r2SCAN+rVV10 predicts that F/W(110) with 3.5 F atoms nm⁻² adsorbed on the originally clean surface (0.85 nm² cell) (remark: from a provisional projection) has a baseline mean ICOHP per surviving W–W back bond, prior to modification, surface W that goes on to bond 1 added F of -2.60 eV and a ⟨ICOHP⟩ of intact W–W backbonds, after modification, surface W with 1 added F of -2.39 eV.